Computed values

clean (10-10) surface of wurtzite ZnO, surface Zn atom (bonded to 3 O, and to N of the adsorbate; 0.1 Å above the adsorbate-free surface's top heavy atom; one of 2 alike) beside the adsorbed product of the step ZrCp(NMe2)3 → Zr(C5H5)(NMe2)2* + NMe2*, at a coverage of 0.75/nm²; PBEsol ΔSCF on r2SCAN+rVV10 geometries (remark: its lab check passed, but had no case like this; its calibration, in a metal, may not carry over; the product may have lower forms); Zn 2p3/2 core ionization energy (relative to the vacuum level of the surface with no adsorbate, calibrated using one experimental peak): 1025.87 eV